At the HSE06 level, Mg on a lattice site (MgSi) in elemental silicon-I (charge -1, spin 1/2, about C3v symmetry, nucleus: Si with 4 Si at 2.34 to 2.36 Å, 6.17 Å from the atom with the most spin, mean of 3 alike) shows a spin-up minus spin-down electron count in the atom's Voronoi cell of 0.017 electrons, a site-projected net spin of s character (PAW sphere) of 0.001 electrons, a spin-up minus spin-down p occupation in the atom's PAW sphere of 0.007 electrons and a d contribution to the site's PAW-sphere spin magnetisation of 0.001 electrons.